DFT results

## ScNb2B6 (space group P6/mmm, no. 191)
DFT-r2SCAN results
atomic volume: 9.4 Å³ per atom

## Sr2MgWO6 (space group I4/m, no. 87)
DFT-r2SCAN results
atomic volume: 12.4 Å³ per atom

## Ba2UO5 (space group C2/c, no. 15)
DFT-HSE06 results
atomic volume: 18.1 Å³ per atom

## Hg2BeTe3 (space group Imm2, no. 44)
DFT-r2SCAN results
atomic volume: 30.6 Å³ per atom

## ScTa3O9 (space group P2_1/m, no. 11)
DFT-r2SCAN results
atomic volume: 11.7 Å³ per atom

## MgHg3S4 (space group P-43m)
DFT-r2SCAN results
atomic volume: 25.1 Å³ per atom

## LiNO3 (space group R-3c)
rev-vdW-DF2 results
atomic volume: 9.6 Å³ per atom

## Cu2HgGeTe3S (space group Cm)
r2SCAN+rVV10 results
atomic volume: 25.9 Å³ per atom

## CaZn2N2 (space group P-3m1, no. 164)
DFT-HSE06 results
atomic volume: 12.3 Å³ per atom

## Ti3CAs (space group Cmcm, no. 63)
DFT-r2SCAN results
atomic volume: 13.7 Å³ per atom

## Ti2Ge3Si (space group Amm2)
DFT-r2SCAN results
atomic volume: 15.6 Å³ per atom

## Fe8Ir (space group R-3)
DFT-r2SCAN results
atomic volume: 12.1 Å³ per atom

## sodalite-type Cd4Al6O12Te
DFT-HSE06 results
atomic volume: 15.7 Å³ per atom

## Gd6WO12 (space group R-3, no. 148)
DFT-r2SCAN results
atomic volume: 14.1 Å³ per atom

## CePdGa6 (space group P4/mmm, no. 123)
DFT-r2SCAN results
atomic volume: 18.7 Å³ per atom

## Li3YBi2 (space group P-3m1, no. 164)
DFT-r2SCAN results
atomic volume: 22.7 Å³ per atom